DFT results

rev-vdW-DF2 predicts that the band of the Mo-Cl stretch of Cl bonded to Mo (mixed with the skeletal bend at Mo bonded to Cl and three O; one mode per cell) at the reacting site after the step O-H* + MoO2Cl2 → O-MoO2Cl* + HCl on Si0.5Ge0.5(100), with OH on each dimer's Si and H on its Ge, on alternate sides of the row (A_cell = 1.2 nm²) (remark: one random arrangement of the alloy; the product may have lower forms) has a mean length of the stretching bonds of 2.260 Å.
r2SCAN on HSE06 geometries predicts that a Mn-on-Ga substitution next to the Li interstitial (Mn_Ga–Li_i) in wurtzite GaN (charge 0, spin 5/2, about Cs symmetry, nucleus: Mn with 4 N at 1.99 to 2.15 Å and 1 Li at 2.31 Å, part of the defect and with the most spin) has a net spin on the atom (in its Voronoi cell) of 4.437 electrons.